crystal	symmetry	case	theory	remark	result	lab value
Re4Se5Te3	P3m1	-	DFT-LDA	-	theoretical band gap E<sub>g</sub> 0.0 eV	-
AuC<sub>6</sub>F<sub>5</sub>	Cmcm	-	rev-vdW-DF2	-	formation energy -0.6 eV/atom	-
FeTa<sub>2</sub>TeS<sub>5</sub>	Cm	-	HSE	-	net spin moment 0.2 μ_B/atom	-
Cd<sub>2</sub>GeSe<sub>4</sub>	Ama2	-	HSE	-	theoretical band gap E<sub>g</sub> 0.2 eV	-
BaPb	P6<sub>3</sub>/mmc	-	r²SCAN	-	formation energy -0.6 eV/atom	BaPb (Cmcm): formation enthalpy = -150 kJ/mol
LaCoGe	P4/nmm	-2.25% biaxial strain in the (001) plane	rVV10	-	net spin moment 0.1 μ_B/atom	-
Pb<sub>4</sub>CdSe<sub>5</sub>	I4/mmm	-	r²SCAN	-	photon energy at which the absorption coefficient reaches 10 μm⁻¹ 1.775 eV; reflectivity at 589 nm 48.02 %; real refractive index (589 nm) 5.255; Im(ñ) at 589 nm 1.145; real refractive index (193 nm) 1.003; Im(ñ) at 193 nm 1.490	-
CoNiPd<sub>2</sub>	P-6m2	-	AM05	doubtful: it includes the strain energy of another functional's geometry	formation energy 0.1 eV/atom	-
Fe<sub>2</sub>InSi	P4/mmm	on the lattice of Fe2AlSi	GGA-PBEsol	-	average nearest-neighbor distance ⟨d<sub>NN</sub>⟩ 2.360 Å; ⟨d⟩ from the In site to its 14 NNs 2.633 Å	-
Pd2NiSn4	R-3m	-	SevenNet-l3i5 (machine-learned potential)	-	single-crystal elastic constant C44 28.79 GPa; ν<sub>VRH</sub> 0.392; isotropic aggregate V<sub>P</sub> 3.595 km s⁻¹; polycrystalline transverse sound velocity 1.514 km s⁻¹; Debye characteristic temperature from elastic data 185.4 K	-
Tl<sub>3</sub>PoF	Pm-3m	-	HSE	-	formation energy -0.8 eV/atom	-
CdAsI	P2<sub>1</sub>/m	-	r2SCAN+D3(BJ)	-	volume 34 A^3/atom	-
W2CrMn	Fm-3m	-	SevenNet-l3i5 (machine-learned potential)	-	softest optical mode frequency at q = 0 (negative if unstable) 108.1 cm-1	-
HgTe	P6<sub>3</sub>/mmc	-	r²SCAN	doubtful: it relaxed to a cell whose proportions differ from the given one's by over 8%	formation energy -0.1 eV/atom	HgTe (F-43m): formation enthalpy = -33.89 kJ/mol
Ba3Ta2O3S4	P63	-	HSE	-	theoretical band gap E<sub>g</sub> 0.0 eV	-
HfTa<sub>4</sub>Fe	C2/m	-	SevenNet-0 (machine-learned potential)	doubtful: it relaxed to a cell whose proportions differ from the given one's by over 8%	bulk modulus B 168 GPa	-
WNi<sub>5</sub>PtCu<sub>5</sub>	Cm	-	GGA-PBEsol	-	electronic density of states near the Fermi level (within about 0.4 eV) 0.615 states/eV per atom	-
NiPtBi<sub>3</sub>	P2<sub>1</sub>/m	+0.75% uniaxial strain along [001]	DFT-LDA	-	electronic density of states near the Fermi level (within about 0.2 eV) 0.502 states/eV per atom	-
CsKO2	C2/c	-	r²SCAN	-	formation energy -1.2 eV/atom	-
MgCd2Zn3Te6	Cm	-2.25% biaxial strain in the (010) plane	r²SCAN	-	CBM effective mass 0.13 m_e	-
BiSF	P4/nmm	on the lattice of YSF	HSE	-	theoretical band gap E<sub>g</sub> 2.1 eV	-
ZrTa<sub>2</sub>Fe<sub>3</sub>	P4/mmm	spins alternating (110) planes	TM	doubtful: it includes the strain energy of another functional's geometry	relative energy vs. the run started from ferromagnetic order 37.02 meV per Fe atom	-
Ba2FeF6	I4/mmm	no spin	r²SCAN	-	cell length a 4.009 Å; density 5.658 g/cm3; average nearest-neighbor distance ⟨d<sub>NN</sub>⟩ 2.239 Å	-
Al<sub>2</sub>B<sub>6</sub>N<sub>5</sub>P<sub>3</sub>	P3m1	-	HSE	-	theoretical band gap E<sub>g</sub> 1.0 eV	-
Sr<sub>2</sub>SnO<sub>4</sub>	Fddd	-	MACE-MPA-0 (machine-learned potential)	-	volume 18 A^3/atom	-
EuLiTeF	P4/nmm	-	PBEsol+SOC	-	maximum site-projected spin moment 6.615 Bohr magnetons; maximum on-site orbital magnetic moment (absolute value) 0.098 Bohr magnetons	-
Sc<sub>5</sub>IrIn<sub>4</sub>	P4/mmm	+1% biaxial strain in the (001) plane	WC	-	electronic density of states near the Fermi level (within about 0.2 eV) 0.802 states/eV per atom	-
B7N4P3	I-4m2	+3% uniaxial strain along [100]	r²SCAN	-	hole eff. mass (directional harmonic avg.) 0.339 m_e; strain energy E<sub>s</sub> 11.41 meV per atom; uniaxial stress (tension positive) 14.89 GPa	-
MnAl	Pm-3m	-0.75% uniaxial strain along [111]	PBEsol+SOC	-	net spin moment 0.9 μ_B/atom	-
Ga3AlN4	Cm	-	LAK	-	hole eff. mass (directional harmonic avg.) 0.545 m_e	-
ErPSe<sub>4</sub>	I4<sub>1</sub>/amd	-	MACE-MPA-0 (machine-learned potential)	doubtful: it relaxed to a cell whose proportions differ from the given one's by over 8%	volume 30 A^3/atom	-
FrKAlAgCl6	F-43m	-	GGA-PBEsol	-	one-third of the trace of the high-frequency dielectric tensor 3.490; photon energy at which the absorption coefficient reaches 10 μm⁻¹ 4.679 eV; reflectivity at 589 nm 11.44 %; real refractive index (589 nm) 2.022; Im(ñ) at 589 nm 0.004; real refractive index (193 nm) 2.124	-